Computed values

Within r2SCAN meta-GGA, an O atom (bonded to 2 In and 1 Ga; 2.88 Å from the defect) at an O vacancy holding one H (charge +1; as H on metal; the missing O was bonded to 1 In and 3 Zn; nearest metals Zn at 1.8 Å, Zn at 2.0 Å, In at 2.2 Å, Zn at 2.6 Å and Ga at 3.3 Å) in a-InGaZnO4 (remark: such values missed their lab check; a learned potential made the glass) is found to have a C_Q (e²qQ/h) of ¹⁷O of 4.79 MHz and an EFG asymmetry parameter η of 0.65. Within LAK on r2SCAN geometries, an O atom (bonded to 1 Ga and 3 Zn; 2.78 Å from the defect) at an O vacancy holding one H (charge +1; as H on metal; the missing O was bonded to 1 In, 1 Ga and 2 Zn; nearest metals Zn at 1.6 Å, In at 2.0 Å, Ga at 2.5 Å, Zn at 3.1 Å and Zn at 3.3 Å) in amorphous In-Ga-Zn oxide (In:Ga:Zn = 1:1:2) (remark: such values missed their lab check; a learned potential made the glass; includes a lasting rearrangement of the glass) is found to have a C_Q (e²qQ/h) of ¹⁷O of 2.38 MHz. An O atom (bonded to 4 Ga; 2.32 Å from the defect) at interstitial H (charge -1; as a hydroxyl; nearest metals Ga at 2.4 Å, Ga at 2.4 Å, Ga at 2.4 Å, Ga at 2.5 Å and Ga at 2.8 Å) in a-InGaZnO (In:Ga:Zn = 1:4:1) was studied in HSE06 on r2SCAN geometries (remark: such values missed their lab check; a learned potential made the glass; it may ionize in a larger cell; metals trap two of the electrons, and in HSE06 such forms are almost never as stable as charge +1), where its C_Q (e²qQ/h) of ¹⁷O equals 3.80 MHz. Within r2SCAN meta-GGA, an O atom (bonded to 2 In, 1 Ga and 1 Zn; 2.73 Å from the defect) at interstitial H (charge +1; as a hydroxyl; nearest metals Zn at 2.3 Å, Zn at 2.4 Å, Ga at 2.5 Å, In at 2.9 Å and In at 2.9 Å) in a-InGaZnO (In:Ga:Zn = 2:1:3) (remark: such values missed their lab check; a learned potential made the glass) is found to have a C_Q (e²qQ/h) of ¹⁷O of 3.37 MHz and an EFG asymmetry parameter η of 0.37.